First-principles data

At the vdW-DF2 level, a (010)-oriented surface of monoclinic ordered TlCl0.6Br0.4 [C2/m] (4.4 Å film) shows an IP of 5.94 eV.
At the PBEsol level, hexagonal CaIn2Bi2 [P63/mmc] shows a formation enthalpy of -0.30 eV/atom.